CaYS₂ (#166) by r²SCAN+rVV10 → spectral width of the transparent region above the lowest plasmon frequency 1.70 eV, hyperbolic bandwidth 0.00 eV, CIELAB chroma C*_ab 64, CIELAB L* 55, a* (+ red, − green) 41, yellowness (b*) 50